First-principles data

## bcc W Σ3 (112)[1-10] coherent twin boundary with Zn at the boundary, solute coverage 1.36 atoms/nm²
RPBE results
remark: the same calculation in r2SCAN missed its lab check
ΔE_seg of the lowest-energy segregation site vs. the most stable bulk W site (negative = favourable): -0.27 eV